DFT results

At the r2SCAN+D3(BJ)-ATM+SOC level, BaIrGa<sub>2</sub>(10-10) surface (P6<sub>3</sub>/mmc) (3.7-Å-thick slab) shows a calculated band gap of 0.00 eV.